(2 1 0)-oriented FeTaSi surface [#62]
functional: r2SCAN
WF: 4.65 eV

(1 1̄ 0)-oriented Cu₈Li₃ surface [#2]
functional: r2SCAN
WF: 2.98 eV

(1 2 3)-oriented In₂Au₉La₃ surface [#71]
functional: r2SCAN
WF: 3.76 eV

(2 0 1̄)-oriented Ga₇Pt₄La₃ surface [#12]
functional: r2SCAN+rVV10
WF: 3.89 eV

(0 1 0)-oriented Nd₂SiS surface [#63]
functional: r2SCAN+rVV10
WF: 2.96 eV

(022̄1)-oriented Ni₃Mg₂Si Laves phase surface, spin-restricted
functional: r2SCAN
WF: 4.33 eV

(1 2 3)-oriented OsMo₅Nb₆ surface [#71]
functional: r2SCAN
WF: 4.47 eV

NbNiSi [Pnma], (001) surface, no spin
functional: r2SCAN
WF: 4.12 eV

(1 1 0)-oriented AlTiAu₂ surface [#225]
functional: r2SCAN+rVV10
WF: 4.69 eV

Sc2NiAl8 [P4/mmm], (112) surface, no spin
functional: r2SCAN
WF: 4.31 eV

(1 1 2)-oriented FeCe₃C₃ surface [#63]
functional: r2SCAN
WF: 2.44 eV

(1 1 0)-oriented vanadium metal surface [#229]
functional: PBEsol
WF: 4.86 eV
experimental value: V (Im-3m): work function = 4.45 eV (polycrystal, preferred literature value)

(1 0 5)-oriented TaLi₂O₃ surface [#71]
functional: r2SCAN
WF: 1.70 eV

Nb3W5 [R-3m], (13-41) surface
functional: r2SCAN
WF: 3.99 eV

(2 1 0)-oriented In₂SbSe surface [#123]
functional: PBEsol
WF: 4.37 eV

V3CAs [Cmcm], (130) surface
functional: r2SCAN+rVV10
WF: 4.35 eV

(0 0 1)-oriented Pd₄BaB surface [#62]
functional: r2SCAN
WF: 2.92 eV

(1 3 2)-oriented Al₂AuTh surface [#63]
functional: r2SCAN
WF: 3.77 eV

(1 0 0)-oriented Ni₂MgY₂ surface [#127], spin-restricted
functional: r2SCAN
WF: 3.44 eV

(2 1 0)-oriented Al₂RhLi surface [#225]
functional: r2SCAN+rVV10
WF: 3.59 eV

(1 1 2)-oriented In₃Pt₁₂Ti surface [#123]
functional: r2SCAN
WF: 4.84 eV

(1 0 0)-oriented IrV₆Si surface [#210]
functional: r2SCAN
WF: 4.20 eV

(123̄0)-oriented Ir₃Ru₄ surface [#176]
functional: r2SCAN
WF: 5.08 eV

(011̄2)-oriented Cu₅Ge surface [#155]
functional: PBEsol
WF: 4.50 eV